crystal; space group; functional; states at the Fermi level per eV per atom of its element (Zr 4d); states at the Fermi level per eV per atom of its element (Co 3d); states at the Fermi level per eV per atom of its element (Cu 3d)
Zr₆Co₅Cu; Immm; r²SCAN; 0.70; 0.21; 0.14